First-principles data

formula & symmetry & system & method & result \\
\hline
ordered BiSeI0.5Br0.5 & Pm & uniaxial [001] strain of +1.6% & r2SCAN+D3(BJ) & strain-induced change in total energy 0.844 meV atom⁻¹; uniaxial stress (tension positive) 0.495 GPa \\
SrZnInGe2 & Imm2 & - & r2SCAN meta-GGA & electronic DOS in a window of about ±0.2 eV centered on the Fermi energy 0.256 states/eV per atom; intraband plasma frequency ωp (isotropic average) 5.120 eV; direction-averaged resistivity scaling figure of merit (ρ0λ) 19.52 10⁻¹⁶ Ω m² \\